First-principles data

Task: estimate the harmonic transition-state theory on RPBE//rev-vdW-DF2 result for the SiH<sub>2</sub>I<sub>2</sub>* → SiHI<sub>2</sub>* + H* step on Si-terminated CoSi<sub>2</sub>(111) at an N,N'-diisopropylacetamidinate (iPr-amd) precoverage of 1.3 nm⁻² (1.49 nm² cell, iPr-amd: N,N'-diisopropylacetamidinate) (remark: the barrier may be too low, as DFT didn't follow the whole path).
Answer: log₁₀(k_−1/s⁻¹), reverse step, per site with θ = 1 for each reacting adsorbate, T = 300 °C 1.5 and log10 of the reactive uptake coefficient at 300 °C, excluding site blocking by the layer -19.5

Q: What does harmonic transition-state theory on optB88-vdW//rev-vdW-DF2 give for the reaction Ru(PhEt)* → Ru(cyclo[C(CH2CH2)CHCHCHCHCH])* + H* on Ru(10-15) precovered with 13.3 O per nm² (1.35 nm² cell, PhEt: ethylbenzene) (remark: the same calculation in rev-vdW-DF2 missed its lab check on clean surfaces' barriers; the layer rearranges into a higher form than its reference, and a lower one may exist; the surface itself rearranges; the search may have missed a lower arrangement of the layer)?
A: The log₁₀(k_−1/s⁻¹), reverse step, per site with θ = 1 for each reacting adsorbate, T = 300 °C is 3.0.

Q: What does harmonic transition-state theory on optB88-vdW//rev-vdW-DF2 give for the reaction SiH2Cl2* → SiH2Cl* + Cl* on Si-terminated NiSi2(111) precovered with 15.6 Ni per nm² (1.15 nm² cell) (remark: the same calculation in rev-vdW-DF2 missed its lab check on clean surfaces' barriers)?
A: The log₁₀(k_−1/s⁻¹), reverse step, per site with θ = 1 for each reacting adsorbate, T = 300 °C is 9.8 and the log10 of the probability of reaction per surface impingement from the gas at 300 °C is 0.0.

Q: What does harmonic transition-state theory on optB88-vdW//rev-vdW-DF2 give for ZnI_ads → Zn_ads + I_ads on the (110) surface of molybdenum (remark: the same calculation in rev-vdW-DF2 missed its lab check on barriers)?
A: The log₁₀(k_−1/s⁻¹), reverse step, per site with θ = 1 for each reacting adsorbate, T = 300 °C is 10.2.

Task: estimate the harmonic transition-state theory on RPBE//rev-vdW-DF2 result for the surface step TiCl<sub>4</sub>* + SiI<sub>3</sub>* → TiCl<sub>3</sub>* + SiClI<sub>3</sub>* on the Si/Ti-terminated (0001) face of Ti<sub>5</sub>Si<sub>3</sub> (remark: the program warned about an electronic state; an adsorbed state has a lower form, perhaps behind a barrier; a pose with a barely broken bond is lower; close to its periodic image, so may depend on the cell's size; a much lower path may exist; the path's real top is probably higher; only an estimate, as no saddle converged).
Answer: log₁₀(k_−1/s⁻¹), reverse step, per site with θ = 1 for each reacting adsorbate, T = 300 °C -0.3

Task: estimate the harmonic transition-state theory on optB88-vdW//rev-vdW-DF2 result for the reaction SiH2I2* → SiHI2* + H* on Ni/Si-terminated NiSi(111) precovered with 1.9 Me-amd per nm² (1.54 nm² cell, Me-amd: N,N'-dimethylacetamidinate) (remark: the same calculation in rev-vdW-DF2 missed its lab check on clean surfaces' barriers; the layer rearranges into a higher form than its reference, and a lower one may exist; the search may have missed a lower arrangement of the layer; getting through the layer probably has a higher barrier; only an estimate, as no saddle converged).
Answer: log₁₀(k_−1/s⁻¹), reverse step, per site with θ = 1 for each reacting adsorbate, T = 300 °C -0.3 and log10 of the reactive uptake coefficient at 300 °C, excluding site blocking by the layer -0.2

Q: What does harmonic transition-state theory on RPBE//rev-vdW-DF2 give for the reaction Zn(C2H5)2* + WCl5* → Zn(C2H5)2Cl* + WCl4* on W(110) (remark: a bond is so stretched that an adsorbate may be little more than its pieces; only an estimate, as no saddle converged)?
A: The log₁₀(k_−1/s⁻¹), reverse step, per site with θ = 1 for each reacting adsorbate, T = 300 °C is 10.2.